{"formula": "RbLiHgF₆", "sg": "P312, trigonal", "xc": "DFT-r2SCAN", "quadrupole coupling size (Li) [MHz]": 0.014, "highest NQR line (Li) [MHz]": 0.007, "field gradient Vzz (F) [×10²¹ V/m²]": 20.0, "field gradient's asymmetry (F)": 0.11}